Computed values

orthorhombic F4 Mg1 Pd1 (Cmmm, No. 65) by r2SCAN => N(E) within ~0.2 eV of E_F 0.909 states/eV per atom
HfZrSi4N8 (Pm) by PBEsol => enthalpy of formation -1.15 eV/atom
tetragonal ordered Ge0.5Si2.5N4 (I-4, No. 82), (001) plane strained biaxially by +1% by PBEsol => lattice constant a 6.567 angstrom, cell length c 6.476 angstrom, ρ 3.867 g cm⁻³, ⟨d_NN⟩ 1.756 angstrom, smallest first-neighbour distance of germanium 1.839 angstrom, first-shell Ge bond distance (max.) 1.839 angstrom
tetragonal Mn2 Ni1 Pd1 (P4/mmm, No. 123) by PBEsol (remark: doubtful: it includes the strain energy of another functional's geometry) => enthalpy of formation -0.18 eV/atom
trigonal Hf1 Mo1 N3 V1 (P3m1, No. 156), P = 4.5 GPa by PBE => theoretical E_g^dir 0.288 eV
monoclinic Al2 Ga2 In1 P6 Y1 (Cm, No. 8) by HSE06@PBE => theoretical band gap 2.01 eV
trigonal ordered TiS1.5Se0.5 (P3m1, No. 156) by PBE+D3(BJ) => enthalpy of formation -1.33 eV/atom
rhombohedral sodium metathioborate (R3m, No. 160) by PET-OMAD-S (machine-learned potential) => C11 23.08 GPa, C12 96.30 GPa, C13 23.66 GPa, C33 133.2 GPa, C44 -45.57 GPa
monoclinic Co2 O4 Pt1 Sn1 (C2/m, No. 12), (001) plane strained biaxially by -0.8% by PBEsol => average volume per atom 10.7 Å³ per atom
WO2 (P42/mnm), on the lattice of MnO2 by PBE => ⟨d_NN⟩ 1.843 angstrom, ⟨d⟩ from the W site to its 6 NNs 1.903 angstrom
rhombohedral F2 I2 Pb1 Sr1 (R-3m, No. 166) by WC (remark: doubtful: it includes the strain energy of another functional's geometry) => enthalpy of formation -2.21 eV/atom
tetragonal magnesium metaniobate (P4_2/mnm, No. 136) by PBE => energy difference ΔE with respect to the P-421m ordered configuration 0.199 meV/atom
tetragonal Ba1 Ca1 O1 Se1 (P4/mmm, No. 123), P = 4.5 GPa by GLLB-SC => theoretical band gap 3.62 eV
monoclinic Ag2 La1 P1 S4 (C2/m, No. 12) by PBEsol => average volume per atom 19.2 Å³ per atom
tetragonal Hg1 I4 Na2 (I-4, No. 82), (001) plane strained biaxially by +1% by HSE06@PBE => theoretical E_g^dir 3.212 eV
orthorhombic Co1 Mn1 Ni1 Pd1 (Pmmm, No. 47), (100) plane strained biaxially by -1% by LDA => theoretical band gap 0.00 eV
orthorhombic B1 C2 N1 (P222_1, No. 17) by PW91 => theoretical E_g^dir 2.163 eV
tetragonal manganese(IV) oxide (P4_2nm, No. 102), (001) plane strained biaxially by -1.5% by r2SCAN (remark: doubtful) => strain energy per atom 6.191 meV/atom
tetragonal ordered In0.25Ga0.25Al0.5N (P-42m, No. 111), [100] axis strained uniaxially by +1% by PET-OMat-S (machine-learned potential) => average volume per atom 12.2 Å³ per atom
rhombohedral Ag3 Ga1 Pd3 Sb1 (R3m, No. 160) by PET-OMat-S (machine-learned potential) => average volume per atom 17.3 Å³ per atom
beta-tin elemental silicon (I4_1/amd, No. 141) by PBEsol => lowest zone-center optical phonon frequency (negative if imaginary) 127.6 cm-1
GaAl2Sb3 (Imm2) by PBEsol (remark: without LO-TO splitting) => maximum zone-center phonon frequency (no LO-TO splitting) 313 cm-1
half-Heusler MgAuSn (F-43m) by PBE+D3(BJ) => enthalpy of formation -0.39 eV/atom
monoclinic Bi2 Li1 Nb1 O6 (Pm, No. 6), (010) plane strained biaxially by +1% by PBEsol (remark: doubtful) => m_e* 0.89 m_0